Simulation summary

Q: What does DFT (r2SCAN) give for interstitial Ag in cubic La2O3 (Ia-3) (remark: this charge state isn't settled)?
A: The QTAIM charge of the Ag atom with the defect in the +3 charge state is 0.99 e and the QTAIM charge of the Ag atom with the defect in the -2 charge state is -0.72 e.

Task: estimate the r2SCAN+rVV10 result for Ag_Mo in α-molybdenum ditelluride (remark: this charge state isn't settled).
Answer: QTAIM charge of the Ag atom with the defect in the +2 charge state 0.03 e

Task: estimate the DFT (r2SCAN) result for Ag_Nb in ferroelectric lithium niobate (R3c).
Answer: QTAIM charge of the Ag atom with the defect in the +6 charge state 1.39 e, QTAIM charge of the Ag atom with the defect in the +4 charge state 1.37 e, QTAIM charge of the Ag atom with the defect in the +3 charge state 1.38 e, QTAIM charge of the Ag atom with the defect in the 0 charge state 1.59 e, QTAIM charge of the Ag atom with the defect in the -1 charge state 1.46 e and QTAIM charge of the Ag atom with the defect in the -3 charge state 1.10 e